Crystal	Space group	System	Functional	Result
SnPbHf2O6	Amm2	-	r2SCAN	wavenumber of the lowest-lying optical phonon at the Brillouin zone centre (negative if imaginary) -117.7 cm^-1
tetragonal Fe$_{5}$Co$_{2}$MnNi$_{2}$	P4/mmm	-	PBEsol	magnetic moment per atom 1.88 Bohr magnetons per atom
hexagonal Hf$_{4}$AlN$_{3}$	P6$_{3}$/mmc	+0.5% biaxial strain in the (0001) plane	PET-MAD-S 1.6 (machine-learned potential)	strain energy 0.655 meV per atom; mean in-plane normal stress in the tension-positive convention 1.552 GPa
hexagonal VMoN$_{2}$	P$\bar{6}$m2	-	PBE+D2	D(E) averaged from about 0.2 eV below to about 0.2 eV above E$_{F}$ 0.489 states/eV per atom; mean Fermi velocity ⟨v$_{F}$⟩ 4.120 10⁵ m/s